[r²SCAN+rVV10] SbSe2Tl in P21/m: Bader volume averaged over Tl sites = 28.4 Å^3, Bader volume averaged over Sb sites = 23.6 Å^3, Bader volume averaged over Se sites = 30.1 Å^3
[r²SCAN] EuNi5 in P6/mmm: Bader volume averaged over Eu sites = 16.9 Å^3, Bader volume averaged over Ni sites = 13.0 Å^3
[r²SCAN+rVV10] BaPtSb in P63/mmc: Bader volume averaged over Ba sites = 27.2 Å^3, Bader volume averaged over Pt sites = 30.3 Å^3, Bader volume averaged over Sb sites = 30.5 Å^3
[r²SCAN] CoIr2Ni in I-4m2: Bader volume averaged over Co sites = 9.5 Å^3, Bader volume averaged over Ni sites = 9.8 Å^3, Bader volume averaged over Ir sites = 15.4 Å^3
[r²SCAN] Ce3N6NdPr2 in C2/m: Bader volume averaged over Ce sites = 17.8 Å^3, Bader volume averaged over Pr sites = 18.8 Å^3, Bader volume averaged over Nd sites = 18.1 Å^3, Bader volume averaged over N sites = 15.4 Å^3
[r²SCAN] CuAgAl2 in Cmcm: Bader volume averaged over Cu sites = 17.9 Å^3, Bader volume averaged over Ag sites = 19.8 Å^3, Bader volume averaged over Al sites = 10.9 Å^3
[r²SCAN+rVV10] AgCl4Mg in P21/c: Bader volume averaged over Ag sites = 16.3 Å^3, Bader volume averaged over Mg sites = 5.5 Å^3, Bader volume averaged over Cl sites = 28.7 Å^3
[r²SCAN] YbAgF4 in I4/mcm: Bader volume averaged over Ag sites = 20.0 Å^3, Bader volume averaged over Yb sites = 11.8 Å^3, Bader volume averaged over F sites = 12.9 Å^3
[r²SCAN] MoP2Pd in P63/mmc: Bader volume averaged over Mo sites = 13.6 Å^3, Bader volume averaged over Pd sites = 15.0 Å^3, Bader volume averaged over P sites = 15.8 Å^3
[r²SCAN] rubidium hexafluoroscandate in Fm-3m: Bader volume averaged over Rb sites = 27.4 Å^3, Bader volume averaged over Sc sites = 8.0 Å^3, Bader volume averaged over F sites = 17.9 Å^3
[r²SCAN] Ge6Ir4La in I-42m: Bader volume averaged over La sites = 20.1 Å^3, Bader volume averaged over Ir sites = 20.3 Å^3, Bader volume averaged over Ge sites = 16.4 Å^3
[r²SCAN+rVV10] C9H4Br3N in P21/c: Bader volume averaged over C sites = 9.8 Å^3, Bader volume averaged over H sites = 6.0 Å^3, Bader volume averaged over N sites = 16.4 Å^3, Bader volume averaged over Br sites = 34.2 Å^3
[r²SCAN] Al2Sc5 in R-3m: Bader volume averaged over Sc sites = 16.3 Å^3, Bader volume averaged over Al sites = 34.5 Å^3
[r²SCAN+U] LiVO(AsO4) in Pnma: Bader volume averaged over Li sites = 3.1 Å^3, Bader volume averaged over V sites = 7.2 Å^3, Bader volume averaged over As sites = 7.6 Å^3, Bader volume averaged over O sites = 14.6 Å^3
[r²SCAN+rVV10] Au2BaS4Sn in C2221: Bader volume averaged over Ba sites = 27.1 Å^3, Bader volume averaged over Au sites = 25.1 Å^3, Bader volume averaged over Sn sites = 17.8 Å^3, Bader volume averaged over S sites = 26.7 Å^3
[r²SCAN] BaMgPd2Ga2 in P-3m1: Bader volume averaged over Ba sites = 29.6 Å^3, Bader volume averaged over Mg sites = 5.9 Å^3, Bader volume averaged over Pd sites = 25.9 Å^3, Bader volume averaged over Ga sites = 22.0 Å^3